Computed values

Calculations on rhombohedral IrFe2OsTa4 [#166] with PW91 (remark: doubtful: it includes the strain energy of another functional's geometry) yield a formation energy of -0.2 eV/atom.
Calculations on MoSSe [P63mc] with rev-vdW-DF2 yield an average volume per atom of 19 Å^3/atom.
With PBE, we obtain for monoclinic H2CdGeO4 [#6] (biaxially strained by -1% in the (001) plane) a computed band gap Eg of 1.4 eV.
Calculations on CuAu-ordered GaP0.5As0.5 [#115] (at the lattice parameters of Al2PAs) with SevenNet-0 (machine-learned potential) yield a bulk modulus K of 68 GPa.
With MACE-MPA-0 (machine-learned potential), we obtain for CoNi3Si8 [Cmmm] an average volume per atom of 13 Å^3/atom.
With PBEsol, we obtain for monoclinic ZnHgMgTe3 [#8] a D_calc of 5.852 g/cm³, a mean nearest-neighbour distance of 2.711 Å, a lattice parameter along the a axis of 15.48 Å, a cell parameter along the b axis of 8.937 Å, a c of 11.05 Å and a β (conventional cell) of 90.09 °.
Calculations on BaAu4Sb2 [R-3m] (on the lattice of BaAu4As2) with PBE yield a D(E) averaged from about 0.2 eV below to about 0.2 eV above EF of 0.272 states/eV per atom.
With LDA, we obtain for orthorhombic InCuSiO4 [#24] (at a pressure of 3 GPa) an average volume per atom of 11 Å^3/atom.